Compound  Space group  System  Theory  Remark  Relative change in the (001) interplanar spacing [%]
MnFeNi  I4mm  -1.5% biaxial strain in the (001) plane  PBEsol  doubtful  1.378
CuAu-I ordered GaInAs<sub>2</sub>  No. 115  (001) biaxial strain, ε = -1%  PBEsol  -  0.993
tetragonal WCu  No. 123  (001) biaxial strain, ε = -3%  PBEsol  -  4.137
tetragonal HfCoGa<sub>5</sub>  No. 123  (001) biaxial strain, ε = +0.5%  PBE  -  -0.359
Pb2RuNbO6  P4/mmm  +1% biaxial strain in the (001) plane  PBE  -  -0.600
Mn3Al  I4/mmm  -1% biaxial strain in the (001) plane  PBEsol  -  1.629
L10 NiFe  P4/mmm  +1% biaxial strain in the (001) plane  PBE  -  -0.995
tetragonal MnFeAl<sub>2</sub>Sn<sub>2</sub>  No. 115  (001) biaxial strain, ε = -3.6%  PBEsol  -  2.186
tetragonal ZrTiO<sub>4</sub>  No. 119  (001) biaxial strain, ε = -1%  LDA  -  1.428
tetragonal PdAs<sub>2</sub>  No. 139  (001) biaxial strain, ε = +1.2%  PBE+D3(BJ)  -  -1.397
tetragonal MoWO<sub>6</sub>  No. 123  (001) biaxial strain, ε = +1.5%  PBE  -  -0.222
CoAgCu3  I4mm  +1.6% biaxial strain in the (001) plane  PBEsol  -  -2.553